DFT results

* tetragonal Ti$_2$GeH (I4/mcm, no. 140): r2SCAN volume 12.5 Å³/atom
* SrPt2Ge2 (I4/mmm): r2SCAN formation energy -0.82 eV atom⁻¹
* orthorhombic LiMnN (Fddd, no. 70): r2SCAN density 4.20 g/cm^3, cohesion energy 3.73 eV atom⁻¹
* trigonal SrLuInBr$_6$ (P312, no. 149): PBE volume 39.6 Å³/atom
* Rb2LiGaF6 (Fm-3m): r2SCAN compression modulus 50 GPa
* hexagonal TiPt$_3$ (P6$_3$/mmc, no. 194): PBE G-modulus 91.1 GPa, elastic modulus (E) 242 GPa
* trigonal Ti$_3$Fe$_4$Pd$_2$Ga$_3$ (P$\bar{3}$m1, no. 164): r2SCAN density 8.08 g/cm^3, decomposition energy (negative if stable) 69 meV atom⁻¹, cohesion energy 4.49 eV atom⁻¹, total DOS at the Fermi energy 0.58 per eV per atom
* tetragonal ThMn$_2$As$_2$ (I4/mmm, no. 139): r2SCAN formation energy -0.78 eV atom⁻¹
* trigonal LiMgAlH$_6$ (P$\bar{3}$1c, no. 163): r2SCAN volume 8.7 Å³/atom
* tetragonal Li$_3$VO$_4$ (I$\bar{4}$2m, no. 121): r2SCAN electronic contribution to the dielectric constant from r2SCAN 3.08
* monoclinic KTl$_2$BSe$_3$ (P2$_1$/m, no. 11), gap: HSE06, wavelength: 589, thickness: 500: an independent-particle absorption spectrum (r2SCAN, shifted to HSE06's gap) theoretical optical absorption edge minus bandgap 0.35 eV, RI at 589 nm 3.01, birefringence at 589 nm 0.736
* rhombohedral Cs$_3$Mo$_2$F$_9$ (R3m, no. 160): r2SCAN+U volume 20.0 Å³/atom
* trigonal Ca$_3$Pr$_6$Cu$_2$Bi$_9$ (P$\bar{3}$, no. 147): PBE volume 32.7 Å³/atom
* CaNi2Si2 (I4/mmm): r2SCAN volume 15.1 Å³/atom
* orthorhombic CuAuF$_7$ (Imma, no. 74): PBE formation energy -1.12 eV atom⁻¹
* monoclinic Cs$_7$Ni$_2$Cl$_{11}$ (C2/m, no. 12): r2SCAN+U density 3.63 g/cm^3
* NaBi3O6 (C2/m): HSE06 theoretical bandgap 2.51 eV
* Li2BaSb (P4/nmm): r2SCAN density 3.56 g/cm^3, decomposition energy (negative if stable) 83 meV atom⁻¹, cohesion energy 2.72 eV atom⁻¹, total DOS at the Fermi energy 0.25 per eV per atom
* Bi2GeO5 (Cmc21): r2SCAN density 8.09 g/cm^3, decomposition energy (negative if stable) 8 meV atom⁻¹, cohesion energy 4.36 eV atom⁻¹
* orthorhombic TlAgS (Pnma, no. 62): r2SCAN density 7.84 g/cm^3, cohesion energy 2.92 eV atom⁻¹
* tetragonal BaRuSn$_4$ (I4/mcm, no. 140): r2SCAN compression modulus 51 GPa
* rhombohedral TlBr (R$\bar{3}$, no. 148): PBE net magnetization 0.00 μB/atom
* Ca2CuZn2As3 (P63/mmc): DD-RSH-CAM with spin-orbit coupling theoretical bandgap 0.85 eV
* Hf3Co2IrSn3 (P-62m): r2SCAN highest magnetic moment on any atom 1.24 Bohr magnetons, saturation magnetization 0.00 T, abs((N_↑ − N_↓)/(N_↑ + N_↓)) at E$_F$ 0.0 %, energy advantage of parallel spin alignment over the best alternative arrangement -69 meV per magnetic atom